NpIr2Si2 (space group P4/nmm) (+2.25% uniaxial strain along [001]) was studied in PBEsol (remark: not the ground state), where its net magnetic moment equals 0.69 μB/atom.
Within PBEsol, orthorhombic MnPt2Ni5 (space group Cmmm, No. 65) (same cell size and shape as MnFe2Ni5) is found to have a net magnetic moment of 0.71 μB/atom.
tetragonal Nb5CrMn4 (space group P4/mmm, No. 123) was studied in r2SCAN, where its net magnetic moment equals 0.07 μB/atom.
orthorhombic Cu2ZnTiS2Se2 (space group Ama2, No. 40) was studied in optPBE-vdW, where its net magnetic moment equals 0.03 μB/atom.
cubic InVF6 (space group Fm-3m, No. 225) (same cell size and shape as LuVF6) was studied in v2-sregTM, where its net magnetic moment equals 0.25 μB/atom.
VAu7 (space group I4/mmm) (on the lattice of VPd7) was studied in r2SCAN, where its net magnetic moment equals 0.31 μB/atom.
Within HSE06, monoclinic AgFe2GaTe4 (space group C2, No. 5) is found to have a net magnetic moment of 1.00 μB/atom.
tetragonal Cr2PdCu (space group P4/mmm, No. 123) was studied in EV93, where its net magnetic moment equals 0.00 μB/atom.
Within TPSSh, tetragonal Li2BaCrO4 (space group I-42m, No. 121) (moments aligned ↑↑↓↓) is found to have a net magnetic moment of 0.00 μB/atom.
Within PBEsol, orthorhombic Cu3Co5 (space group Pmm2, No. 25) (same cell size and shape as Rh3Co5) is found to have a net magnetic moment of 1.05 μB/atom.
Within PBEsol, Fe3Pd3Ni2 (space group Pmmm) is found to have a net magnetic moment of 1.38 μB/atom.
tetragonal VCo5Cu2 (space group I4/mmm, No. 139) was studied in r2SCAN (remark: doubtful), where its net magnetic moment equals 0.79 μB/atom.